Computed values

Compound, Case, Method, Number of tail bonds in the gauche conformation [per cell], Average number of molecule–surface bonds [per molecule], Mean bonding distance between carbon in the molecule and copper in the surface [angstrom]
clean Cu(111), "ordered monolayer of the alkyne C14H26 (R-C≡CH → RCC* + ½ H2, R = dodecyl), molecules packed at 5.21 per nm², 2 to a cell", rev-vdW-DF2, 0, 4.5, 2.17